Computed values

formula  space group  system  functional  D(E) averaged from about 0.4 eV below to about 0.4 eV above E_F [states/eV per atom]
TaPd  P4/nmm  W substituting for Pd, 12.5% W  HSE06 hybrid DFT  0.442
AgCsCl₃  I4/mmm  Rb(Cs) defect, on 1 of 6 sublattice sites  r²SCAN+SOC  0.221